Relaxed structures from a DFT study of Fe on Ga's site next to Si on Ga's site in GaN (P63mc)

They can include metastable forms, forms that only their symmetry keeps from distorting, and reference structures, such as a clean host or a free molecule. Many lattices were held, and may come from another functional. Learned potentials proposed many of the starting structures, and made any amorphous part.

A supercell with the defect (1 Fe, 76 Ga, 78 N and 1 Si atoms, charge +1, net moment 5 μB), relaxed in HSE06:
156
Lattice="11.1438 -2.7574 5.1846 -1.592 -8.2721 10.3692 6.3679 -5.5148 -10.3692" pbc="T T T"
N 7.957 -6.433 -8.417
Ga 6.369 -7.363 -7.77
N 4.787 -4.589 -5.851
N 6.372 -7.357 -5.82
N 12.767 -7.351 -5.821
N 9.561 -7.349 -5.824
Ga 6.364 -9.196 -5.18
Ga 4.779 -6.431 -5.193
Ga 7.964 -6.431 -5.193
Ga 11.155 -6.433 -5.185
N 6.355 -9.198 -3.212
N 9.551 -9.19 -3.232
N 12.737 -9.192 -3.229
N 15.924 -9.193 -3.23
N 4.775 -6.429 -3.238
N 7.959 -6.433 -3.237
N 11.148 -6.434 -3.231
N 3.185 -3.674 -3.236
N 6.367 -3.676 -3.234
Ga 4.77 -10.134 -2.601
Ga 7.965 -10.108 -2.598
Ga 11.143 -10.11 -2.592
Ga 14.324 -10.114 -2.589
Ga 9.553 -7.351 -2.597
Ga 12.734 -7.355 -2.591
Ga 15.913 -7.359 -2.614
Ga 6.366 -7.346 -2.601
Ga 4.775 -4.592 -2.593
Ga 7.959 -4.596 -2.591
N 6.229 -12.792 -0.588
N 4.75 -10.287 -0.595
N 7.97 -10.113 -0.642
N 11.145 -10.111 -0.638
N 14.331 -10.111 -0.636
N 3.2 -7.381 -0.639
N 6.359 -7.356 -0.643
N 9.551 -7.351 -0.641
N 12.739 -7.353 -0.639
N 4.768 -4.589 -0.639
N 7.958 -4.595 -0.636
N 11.143 -4.593 -0.633
N 3.166 -1.814 -0.639
Si 4.768 -11.957 -0.004
Ga 14.324 -11.951 0.001
Ga 7.944 -11.934 0.008
Ga 11.13 -11.948 -0.004
Fe 6.365 -9.206 -0.005
Ga 9.561 -9.185 0
Ga 12.738 -9.193 0
Ga 4.773 -6.428 0.003
Ga 7.96 -6.435 0
Ga 11.145 -6.434 -0.002
Ga 14.331 -6.434 -0.007
Ga 3.177 -3.668 0
Ga 6.365 -3.676 0
Ga 9.55 -3.674 0.002
Ga 1.57 -0.92 0.008
N 4.773 -11.952 1.786
N 9.555 -14.707 1.956
N 11.14 -11.95 1.951
N 14.333 -11.957 1.967
N 7.955 -11.948 1.951
N 3.182 -9.196 1.952
N 6.371 -9.192 1.954
N 9.554 -9.191 1.953
N 12.739 -9.195 1.955
N 1.595 -6.437 1.952
N 4.775 -6.433 1.955
N 7.961 -6.431 1.954
N 11.146 -6.435 1.953
N 3.181 -3.674 1.954
N 6.368 -3.676 1.955
N 9.554 -3.667 1.968
Ga 6.372 -12.872 2.569
Ga 9.553 -12.87 2.592
Ga 12.73 -12.866 2.589
Ga 4.774 -10.106 2.567
Ga 7.969 -10.108 2.596
Ga 11.146 -10.111 2.592
Ga 14.332 -10.111 2.588
Ga 3.185 -7.35 2.595
Ga 9.553 -7.352 2.592
Ga 12.739 -7.355 2.588
Ga 6.369 -7.344 2.593
Ga 1.592 -4.599 2.595
Ga 4.775 -4.593 2.592
Ga 7.959 -4.593 2.591
Ga 11.144 -4.601 2.59
Ga 3.188 -1.839 2.594
Ga 6.371 -1.841 2.592
N 6.357 -12.862 4.517
N 9.55 -12.869 4.544
N 12.731 -12.869 4.543
N 1.59 -10.108 4.548
N 4.777 -10.121 4.516
N 7.963 -10.11 4.544
N 11.148 -10.111 4.546
N 3.185 -7.353 4.549
N 9.553 -7.351 4.546
N 12.742 -7.36 4.544
N 6.371 -7.346 4.546
N 4.781 -4.591 4.547
N 7.977 -4.573 4.548
N 11.145 -4.6 4.545
N 14.459 -15.561 4.598
N 1.592 -4.597 4.554
Ga 12.748 -14.69 5.192
Ga 14.314 -11.969 5.192
Ga 4.777 -11.948 5.186
Ga 7.956 -11.95 5.177
Ga 11.136 -11.946 5.185
Ga 3.187 -9.194 5.177
Ga 6.368 -9.19 5.173
Ga 9.555 -9.191 5.185
Ga 12.744 -9.201 5.183
Ga 1.59 -6.437 5.188
Ga 4.776 -6.431 5.186
Ga 7.965 -6.427 5.185
Ga 11.148 -6.446 5.185
Ga 3.186 -3.675 5.183
Ga 6.372 -3.675 5.189
Ga 9.572 -3.684 5.195
N 12.74 -14.705 7.136
N 7.956 -11.952 7.131
N 11.142 -11.95 7.138
N 3.185 -9.193 7.133
N 6.363 -9.192 7.129
N 9.551 -9.193 7.139
N 4.77 -6.434 7.142
N 7.958 -6.433 7.138
N 11.145 -6.437 7.139
N 1.578 -6.439 7.154
Ga 9.548 -12.867 7.777
Ga 12.728 -12.865 7.783
Ga 1.593 -10.108 7.772
Ga 4.776 -10.109 7.777
Ga 7.955 -10.113 7.768
Ga 11.144 -10.111 7.774
Ga 3.18 -7.356 7.774
Ga 6.365 -7.355 7.775
Ga 9.549 -7.354 7.775
Ga -0.02 -7.344 7.769
N 4.771 -10.107 9.733
N 7.954 -10.112 9.726
N 11.145 -10.111 9.73
N 3.15 -7.353 9.732
N 6.358 -7.354 9.735
N 9.548 -7.352 9.731
Ga 9.548 -9.194 10.347
Ga 11.142 -11.945 10.373
Ga 3.179 -9.191 10.372
Ga 6.367 -9.193 10.371
N 11.141 -11.938 12.338
N 6.378 -9.196 12.338
N 9.549 -9.195 12.303
Ga 7.976 -10.103 12.955
